Calculated properties

TaPdZn2 [P4/mmm] was studied in HSE, where its bulk modulus K equals 154 GPa.